First-principles data

Crystal & Space group & Case & Method & Remark & Result \\
\hline
tetragonal ZnRhMg & I4/mmm & (001) surface plane, thickness t = 20.4 Å & PBEsol & doubtful & N(E) within ~0.2 eV of E$_{F}$ 0.440 states/eV per atom \\
tetragonal Fe$_{2}$Sc$_{3}$Mg & P4/mmm & (110) surface plane, thickness t = 8.8 Å & r2SCAN & - & N(E) within ~0.2 eV of E$_{F}$ 0.826 states/eV per atom; spin polarization ratio near the Fermi energy -6.17 %; largest single-site spin moment (m$_{max}$) 2.758 μ_B \\
MgNbZn2 & P4/mmm & (110) surface, 6.2 Å film & r2SCAN & doubtful & N(E) within ~0.2 eV of E$_{F}$ 0.640 states/eV per atom \\
tetragonal samarium oxide bromide (SmOBr) & P4/nmm & - & TM & - & N(E) within ~0.2 eV of E$_{F}$ 1.666 states/eV per atom; spin polarization ratio near the Fermi energy 100 %; largest single-site spin moment (m$_{max}$) 4.957 μ_B \\
triclinic Ni$_{7}$Co$_{4}$Fe & P$\bar{1}$ & (001) surface plane, thickness t = 6.0 Å & r²SCAN+rVV10 & - & N(E) within ~0.2 eV of E$_{F}$ 0.888 states/eV per atom; spin polarization ratio near the Fermi energy -67.56 %; largest single-site spin moment (m$_{max}$) 3.094 μ_B \\
Mg3Ru & I4/mmm & (100) surface, 4.1 Å film & r2SCAN & - & N(E) within ~0.2 eV of E$_{F}$ 0.732 states/eV per atom \\
Zn$_{4}$Ni$_{2}$Y & - & (100)-cut slab, thickness ≈ 10 Å, indices referred to the ordered cell & mBEEF & - & N(E) within ~0.2 eV of E$_{F}$ 0.502 states/eV per atom \\
tetragonal Sn$_{2}$Rh$_{2}$Sr & I4/mmm & (100) surface plane, thickness t = 6.6 Å & HISS & - & N(E) within ~0.2 eV of E$_{F}$ 0.502 states/eV per atom \\